Simulation summary

Calculations on InSbS₃ in Cmc2₁ (uniaxial strain ε = -1.2% along [010]) with PET-OMat-S+D3(BJ) (machine-learned potential) (remark: without LO-TO splitting) yield a highest zone-center phonon of 317 cm⁻¹. With PBEsol, we obtain for Zr4AuCu in Cmmm a density of states within about 0.2 eV of the Fermi level of 0.643 states/eV per atom, a shear modulus (Hill average) of 43.86 GPa, a Young's modulus (Hill average) of 117.9 GPa, a Poisson's ratio (Hill average) of 0.344, a longitudinal speed of sound in a polycrystal of 4.578 km/s and a transverse speed of sound in a polycrystal of 2.235 km/s. With HSE06, we obtain for Al₂PtPd in P4/mmm a volume of 14.3 Å³ per atom. In the lab, unstrained InP (zincblende, F-43m) shows a thermal conductivity of 70 W/(m K) (298 K). Calculations on InP (indium phosphide) (uniaxial strain ε = +2.4% along [110]) with PBEsol yield a lowest optical phonon at the zone centre (negative if imaginary) of 289.9 cm⁻¹, a mean lattice thermal conductivity at 300 K of 62.09 W/(m K) and a mean lattice thermal conductivity at 300 K with a single isotope of each element of 62.66 W/(m K). Calculations on Ca₂ZnO₂Br₂ in C2/m with r²SCAN yield a formation energy of -2.42 eV per atom. With LDA, we obtain for Cd₅SSeTe₃ in R3m (uniaxial strain ε = -1.6% along [0001]) a volume of 30.2 Å³ per atom. Calculations on double perovskite Ba₂ScNbO₆ with MACE-MPA-0 (machine-learned potential) yield a lowest optical phonon at the zone centre (negative if imaginary) of 95.06 cm⁻¹. Calculations on SrCaHg₂Sn₂ in P3m1 with LDA (remark: doubtful: it includes the strain energy of another functional's geometry) yield a formation energy of -0.67 eV per atom. With r²SCAN, we obtain for Ag₂CdSnS₄ in Pm (uniaxial strain ε = +3% along [100]) a lowest optical phonon at the zone centre (negative if imaginary) of 25.87 cm⁻¹. Calculations on InZr2Ti in P4/mmm with r²SCAN yield a resistivity from phonons at 300 K (in the basal plane) of 43.75 μΩ cm, a resistivity from phonons at 300 K (along c) of 78.82 μΩ cm, an electron-phonon coupling constant λ of 0.943 and an electrons' mean free path at 300 K of 3.066 nm. Experimentally, Cu3Zn (phase not stated) has a formation enthalpy of -30.1 kJ/mol (298 K). With HSE06, we obtain for Cu₃Zn in P4/mmm a formation energy of -0.05 eV per atom. Calculations on Mg₂SiTeSe₃ in Cm with HSEsol+SOC yield a calculated band gap of 3.14 eV. Calculations on GaAlSb₂ in Pmm2 with PET-OMAD-S (machine-learned potential) (remark: without LO-TO splitting) yield a highest zone-center phonon of 327 cm⁻¹. With r²SCAN, we obtain for Ga₂AlAsSb₂ in Imm2 a calculated smallest direct gap of 1.006 eV. With PBEsol, we obtain for Ca₂Cd₃Se₄Te in Cm (uniaxial strain ε = +1.5% along [100]) (remark: without LO-TO splitting) a highest zone-center phonon of 204 cm⁻¹. With HSE06, we obtain for Au₃Sn₂Pb in R32 a calculated band gap of 0.00 eV.